First-principles data

At the GGA-PBEsol level, the (101) surface plane of RuSc2Zn2 [No. 139] (9.4 Å film) shows a surface energy of 1.84 J/m2.
At the GGA-PBEsol level, the (110) surface plane of CuLaRhY [No. 216] (4.9 Å film) shows a surface energy of 0.83 J/m2.
According to HSE, the (100) surface of TiTa2W2Mo4 [C2/m] (6.4 Å film) (remark: doubtful: it includes the strain energy of another functional's geometry) has a surface energy of 3.45 J/m2.
According to HISS, the (010) surface plane of CuNbO3 [No. 2] (4.5 Å film) (remark: doubtful: it includes the strain energy of another functional's geometry) has a surface energy of 0.55 J/m2.
According to GGA-PBEsol, the (110) surface plane of ordered Ta0.5Nb0.5W [No. 225] (4.5 Å film) has a surface energy of 3.09 J/m2.
At the HSEsol level, the (110) surface plane of Ca3In4Mg [No. 123] (5.3 Å film) (remark: doubtful: it includes the strain energy of another functional's geometry) shows a surface energy of 0.64 J/m2.
At the rVV10 level, the (100) surface plane of CaRh2Si2 [No. 139] (8.1 Å film) shows a surface energy of 1.72 J/m2.
At the PET-OMat-S (machine-learned potential) level, the (110) surface plane of FeGaV2 [No. 40] (5.6 Å film) shows a surface energy of 2.12 J/m2.
According to WC, the (100) surface plane of Au3Si2Sr [No. 12] (21.9 Å film) (remark: doubtful: it includes the strain energy of another functional's geometry) has a surface energy of 0.91 J/m2.
At the GGA-PBEsol level, the (11-20) surface plane of AuBiCuIn [No. 156] (8.7 Å film) shows a surface energy of 0.80 J/m2.
According to r2SCAN+SOC, the (100) surface of Ba2SrAg [Pnma] (8.5 Å film) has a surface energy of 0.43 J/m2.
At the GGA-PBEsol level, the (10-10) surface plane of δ-Al3Pd2 [No. 164] (10.9 Å film) shows a surface energy of 2.00 J/m2.
At the HSE level, the (10-11) surface plane of Al6CuLa2Si4 [No. 166] (3.6 Å film) (remark: doubtful: it includes the strain energy of another functional's geometry) shows a surface energy of 1.15 J/m2.
According to vdW-DF-cx, the (010) surface plane of CaCuLaNi [No. 38] (7.9 Å film) (remark: doubtful: it includes the strain energy of another functional's geometry) has a surface energy of 1.31 J/m2.
At the LDA level, the (11-20) surface of Ta2TiSiC4 [P3m1] (8.2 Å film) (remark: doubtful: it includes the strain energy of another functional's geometry) shows a surface energy of 2.36 J/m2.
At the GGA-PBEsol level, the (100) surface plane of C4Ta3Ti [No. 139] (4.4 Å film) shows a surface energy of 2.05 J/m2.
According to PET-OMat-S (machine-learned potential), the (010) surface plane of CdMg2Te3 [No. 9] (13.7 Å film) has a surface energy of 0.25 J/m2.
At the HSE level, the (010) surface plane of BaIn5Rh2 [No. 71] (11.7 Å film) (remark: doubtful: it includes the strain energy of another functional's geometry) shows a surface energy of 0.87 J/m2.
According to SevenNet-0 (machine-learned potential), the (110) surface plane of AgZn4 [No. 87] (4.3 Å film) has a surface energy of 0.82 J/m2.
According to r²SCAN, the (100) surface plane of ordered In0.2Al0.8As0.6Sb0.4 [No. 5] (14.1 Å film) has a surface energy of 1.22 J/m2.
According to r²SCAN, the (100) surface plane of FeHf4 [No. 87] (11.5 Å film) has a surface energy of 2.14 J/m2.
At the r²SCAN level, the (11-20) surface plane of B3V [No. 166] (5.8 Å film) shows a surface energy of 3.30 J/m2.
According to r²SCAN, the (101) surface of Zr4AuAs [P4/mcc] (6.3 Å film) has a surface energy of 1.65 J/m2.
According to PET-OMat-S (machine-learned potential), the (11-20) surface plane of AsBi2S [No. 166] (8.0 Å film) has a surface energy of 0.26 J/m2.